{"compound": "LaSc2Ga2", "space_group": "I4/mmm", "method": "r²SCAN+SOC", "V/N [Å³ per atom]": 24.2}
{"compound": "LaNbSi3", "space_group": "P6_3/mmc", "system": "neutral native Nb interstitial (Nb(i)), 30-atom cell, from the pure elements", "method": "r2SCAN", "E_form [eV]": 4.19}
{"compound": "In2Ga3AlSb6", "space_group": "P-4m2", "system": "Si-on-Sb substitution (Si(Sb)) (site 1 of 3), 1 in 12", "method": "BLYP+D3(BJ)", "remark": "doubtful: it includes the strain energy of another functional's geometry", "energy of substitution [eV]": 0.90}
{"compound": "Ba8Pd3Cu", "space_group": "R-3m", "system": "In-on-Pd substitution (In(Pd)), 1 in 6", "method": "PET-OMat-S (machine-learned potential)", "energy of substitution [eV]": 1.04}
{"compound": "LaAuS2", "space_group": "Pmma", "system": "neutral S interstitial, 32-atom cell", "method": "r2SCAN", "maximum host-atom displacement [Å]": 1.028}
{"compound": "ordered Cd0.8Zn0.2S0.2Te0.8", "space_group": "R3m", "system": "Sb-on-Te substitution (Sb(Te)) (site 1 of 4), 1 in 16", "method": "LDA", "remark": "doubtful: the moment doesn't fit the electron count, so bands are partly filled on this k-mesh", "cell spin magnetic moment [μ_B]": 0.556, "largest atomic spin magnetic moment [μ_B]": 0.240}
{"compound": "Pt5Cu", "space_group": "C2/m", "system": "(110) surface, 10.7 Å film", "method": "HSE06", "computed E_gap [eV]": 0.00}
{"compound": "HfMn2", "space_group": "P6_3/mmc", "system": "(10-10) surface plane, 8.4 Å film", "method": "PBEsol", "density of states N(E) averaged over approximately E_F ± 0.2 eV [states/eV per atom]": 1.265, "spin polarization ratio near the Fermi energy [%]": 10.76, "largest atomic spin magnetic moment [μ_B]": 2.996}
{"compound": "AcLaS4", "space_group": "Cm", "method": "PET-OMat-S (machine-learned potential)", "V/N [Å³ per atom]": 27.2}
{"compound": "tin sesquiselenide (Sn2Se3)", "space_group": "P-3m1", "method": "optB88-vdW", "remark": "without LO-TO splitting", "top zone-centre optical mode [cm⁻¹]": 191}
{"compound": "Ti2Co2Al", "space_group": "P4/mbm", "system": "(100) surface plane, 6.8 Å film", "method": "LDA", "remark": "doubtful: it includes the strain energy of another functional's geometry", "surface energy per unit area [J/m²]": 2.56}
{"compound": "CaAu6Ge2", "space_group": "P4/mmm", "system": "neutral Au vacancy (12-fold site), 36-atom cell, from the pure elements", "method": "r2SCAN", "remark": "doubtful", "E_form [eV]": 0.26}
{"compound": "Au5Cu4Ga2", "space_group": "C2/m", "method": "HSE06", "remark": "doubtful: it includes the strain energy of another functional's geometry", "ΔH_f [eV/atom]": -0.11}
{"compound": "Be2Zr", "space_group": "P6/mmm", "system": "(10-11) surface, 9.2 Å film", "method": "mTASK", "remark": "doubtful: the cells may differ in a second way, such as a distortion that only some of them made, so their differences needn't come from the stated change", "E_vac − E_F [eV]": 2.94}
{"compound": "LaRhSi2", "space_group": "Cmcm", "system": "(001) surface, 6.3 Å film", "method": "SOGGA", "remark": "doubtful: it includes the strain energy of another functional's geometry", "surface energy per unit area [J/m²]": 1.54}
{"compound": "ordered Cd0.8Hg0.2Se0.2Te0.8", "space_group": "Cm", "system": "(010) surface plane, 9.1 Å film", "method": "HLE16", "electron affinity χ [eV]": 4.80}
{"compound": "ordered In0.5Al0.5P0.25Sb0.75", "space_group": "Pm", "system": "neutral Sb vacancy defect (v(Sb)) (site 1 of 3), 32-atom cell, from the pure elements", "method": "HSE06", "remark": "doubtful: it includes the strain energy of another functional's geometry", "E_form [eV]": 1.69}
{"compound": "Hf3Ti2C2N3", "space_group": "R-3m", "system": "neutral Ti on the Hf site (Ti(Hf)) (next to 6 C), 40-atom cell", "method": "r2SCAN", "mean outward relaxation of the nearest neighbours around the defect [Å]": -0.041, "maximum host-atom displacement [Å]": 0.041}
{"compound": "In2CdGeSe4", "space_group": "I-42m", "method": "r²SCAN0", "remark": "doubtful", "computed E_gap [eV]": 1.26}
{"compound": "W2B3", "space_group": "Imm2", "system": "(010) surface plane, 12.3 Å film", "method": "PBEsol", "density of states N(E) averaged over approximately E_F ± 0.2 eV [states/eV per atom]": 0.411}
{"compound": "Te3As4", "space_group": "C2/m", "system": "neutral As vacancy defect (v(As)) (site 3 of 4), 42-atom cell, As-rich", "method": "rev-vdW-DF2", "E_form [eV]": 1.62}
{"compound": "Ca3InO", "space_group": "P6_3/mmc", "method": "HISS", "computed E_gap [eV]": 0.00}
{"compound": "Cd3Hg2Zn2S7", "space_group": "R3m", "method": "r2SCAN", "computed largest E_g near the Fermi energy [eV]": 0.671, "computed energy gap between occupied and unoccupied states [eV]": 0.671}
{"compound": "Mn2FeInN", "space_group": "P4/mmm", "system": "neutral Fe on the In site (Fe(In)), 30-atom cell", "method": "PBEsol+DMFT", "largest long-lived d-shell local moment in the paramagnetic state [μ_B]": 3.198, "largest instantaneous d-shell magnetic moment [μ_B]": 3.443}
{"compound": "WIr2In", "space_group": "P4/mmm", "system": "(110) surface plane, 12.1 Å film", "method": "HSE06", "E_vac − E_F [eV]": 4.64}
{"compound": "barium zirconium oxide (BaZrO3)", "space_group": "I4/mcm", "system": "Co-on-Zr substitution (Co(Zr)), 1 in 6", "method": "BEEF-vdW", "cell spin magnetic moment [μ_B]": 1.002, "largest atomic spin magnetic moment [μ_B]": 0.736}
{"compound": "Pd3AgS4", "space_group": "P4_2/m", "system": "neutral Pd vacancy defect (v(Pd)) (site 2 of 2), 32-atom cell, from the pure elements", "method": "PBEsol", "E_form [eV]": 2.08}
{"compound": "TiMnS4", "space_group": "P2/m", "system": "2D form, 2 layers", "method": "LDA", "density of states N(E) averaged over approximately E_F ± 0.2 eV [states/eV per atom]": 0.288, "spin polarization ratio near the Fermi energy [%]": -33.33, "largest atomic spin magnetic moment [μ_B]": 2.600}
{"compound": "Mg2CuTeO6", "space_group": "P1", "system": "neutral O vacancy defect (v(O)) (site 1 of 6), 30-atom cell", "method": "PBEsol0", "computed energy gap between occupied and unoccupied states [eV]": 2.991, "cell spin magnetic moment [μ_B]": 3, "largest atomic spin magnetic moment [μ_B]": 0.773}
{"compound": "Nb2PtGa3", "space_group": "P6_3/mmc", "system": "(10-10) surface plane, 13.4 Å film", "method": "HSE06", "remark": "doubtful: it includes the strain energy of another functional's geometry", "surface energy per unit area [J/m²]": 1.78}
{"compound": "Pb4SnSSe4", "space_group": "C2/m", "system": "(010) surface plane, 4.3 Å film", "method": "revTPSS", "ionization energy [eV]": 4.64}
{"compound": "ordered Zr0.5Ti0.5Sb", "space_group": "P2_1", "system": "(100) surface plane, 11.0 Å film", "method": "r2SCAN", "density of states N(E) averaged over approximately E_F ± 0.2 eV [states/eV per atom]": 0.593}